{"formula": "Cu self-diffusion along the coincidence interface of Cu(111) with Ti(0001)", "case": "4:3 coincidence cell, rotation angle 30°, Ti strained by -0.6% and -0.6%", "xc": "DFT-PBEsol", "remark": "the same calculation in r2SCAN missed its lab check; an idealized interface; may depend on the cell's width", "Cu self-interstitial migration energy along [-101] [eV]": 0.74, "Cu self-interstitial migration energy along [1-21] [eV]": 0.74}